Simulation summary

tetragonal intermetallic TiTa2Au (space group P4mm) by DFT-r2SCAN → plasma frequency ωp 4.71 eV, root-mean-square Fermi velocity 4.04 ×10⁵ m/s, interconnect figure of merit ρλ 9.50 ×10⁻¹⁶ Ω m², minimum plasma frequency 3.99 eV, max. plasma freq. 5.04 eV, ρλ product along the best axis 8.48 ×10⁻¹⁶ Ω m²